## EuSrNI (C2/m, monoclinic)
DFT (r2SCAN) results
energy of formation: -1.34 eV per atom

## LaTl2Br5 (Pnma, orthorhombic)
rev-vdW-DF2 results
volume: 32.5 Å³ per atom

## PdAgRbCl6 (R3, rhombohedral)
HSEsol results
volume: 25.8 Å³ per atom

## CoZnSi2O6 (C2/c, monoclinic)
r2SCAN+U results
largest atomic moment: 2.62 μB
magnetisation: 0.00 T
lead of parallel spins over the best other order: -1 meV per magnetic atom

## RbMgCoF6 (Imma)
DFT (r2SCAN) results
energy of formation: -2.96 eV per atom

## MnSr2SiF2 (P63/mmc, hexagonal)
DFT (r2SCAN) results
magnetisation with spins free to turn: 0.00 T
net moment per magnetic atom with spins free to turn: 0.00 μB

## FeBaO3 (P-3m1, trigonal)
r2SCAN+U results
energy of formation: -2.19 eV per atom

## TlNaCs2Br6 (Fm-3m, cubic)
r2SCAN+rVV10 results
net moment: 0.00 μB per atom

## LiCaN (Pnma)
evGW0 results
calculated band gap: 2.73 eV

## TiSc2NiO6 (R3, rhombohedral)
r2SCAN+U results
density: 4.46 g/cm³
energy above competing phases: 48 meV/atom

## Rb2HfF6 (rubidium hexafluorohafnate) (I4/m, tetragonal)
hybrid DFT (HSE06) results
net moment: 0.00 μB per atom

## AlAsO3 (aluminum arsenite) (R-3, rhombohedral)
DFT (r2SCAN) results
energy of formation: -2.29 eV per atom

## CrZrGe (Pnma, orthorhombic)
DFT (PBE) results
volume: 16.7 Å³ per atom

## CaTlI3 (Cmcm, orthorhombic)
HSEsol results
volume: 38.5 Å³ per atom

## Sr2BC3N3 (Pm, monoclinic)
DFT (r2SCAN) results
energy of formation: -0.41 eV per atom

## CsCoCl4 (C2/c)
r2SCAN+U results
calculated band gap: 0.92 eV

## LuOCl (lutetium oxychloride) (R-3m, rhombohedral)
r2SCAN+D4 results
volume: 18.3 Å³ per atom

## IrSbP (P21/c)
hybrid DFT (HSE06) results
calculated least direct gap: 1.52 eV

## HfBiBaRbO6 (F-43m, cubic)
hybrid DFT (HSE06) results
calculated band gap: 2.83 eV

## TiOF (titanium(III) oxyfluoride) (Pmmn, orthorhombic)
DFT (PBE) results
density: 3.49 g/cm³
energy above competing phases: 64 meV/atom
cohesive energy: 6.21 eV/atom
states at Fermi level: 0.50 per eV per atom
experiment: TiOF (rutile, P42/mnm): density 4.22 g/cm³ (X-ray density, X-ray cell)

## In4Rb5I9 (P4, tetragonal)
DFT (r2SCAN) results
net moment: 0.00 μB per atom

## PdF3 (palladium trifluoride) (R-3, rhombohedral)
hybrid DFT (HSE06) results
calculated band gap: 2.34 eV

## NiRbF4 (P21/c, monoclinic)
r2SCAN+U results
remark: the magnetic order is undecided
net moment: 0.17 μB per atom

## PbCo6Y12 (Im-3, cubic)
DFT (r2SCAN) results
density: 5.84 g/cm³
energy above competing phases: 11 meV/atom
cohesive energy: 4.42 eV/atom
states at Fermi level: 0.51 per eV per atom